At the DFT (PBEsol) level, VPtGa (Cmcm) shows a density of states within about 0.4 eV of the Fermi energy of 0.877 states/eV per atom and a maximum local spin moment of 1.253 Bohr magnetons.

According to r2SCAN meta-GGA, Ga8Al3 (C2/m) has a density of states within about 0.4 eV of the Fermi energy of 0.349 states/eV per atom.

According to WC, a neutral scandium vacancy defect (site 1 of 2) in Sc4GaC2Bi (P-6m2, #187) (cell size N_atoms = 32) has a density of states within about 0.4 eV of the Fermi energy of 0.504 states/eV per atom.

According to vdW-DF3-opt2, iridium on the platinum site in fluorite-type Al2Pt (1 of 8 replaced) has a density of states within about 0.4 eV of the Fermi energy of 0.404 states/eV per atom.

At the DFT (PBEsol) level, nickel on the cobalt site in Al2CoRh2MnTi2 (P-4m2, #115) (1 of 4 replaced) (remark: doubtful: the average over energy may be far from the value at the Fermi level itself, and can even change the other way) shows a density of states within about 0.4 eV of the Fermi energy of 0.507 states/eV per atom.

According to DFT-LDA, a substitutional strontium dopant in α-Ti (P6_3/mmc, #194) (dopant: Sr, 2.08%) has a density of states within about 0.4 eV of the Fermi energy of 1.357 states/eV per atom.

According to DFT (PBEsol), a neutral copper-on-indium antisite defect in InCu3Ag (P-1, #2) (cell size N_atoms = 30) has a density of states within about 0.4 eV of the Fermi energy of 0.310 states/eV per atom.

According to r2SCAN meta-GGA, a neutral tungsten vacancy defect (site 1 of 2) in MoW (P4/nmm, #129) (cell size N_atoms = 32) has a density of states within about 0.4 eV of the Fermi energy of 0.504 states/eV per atom.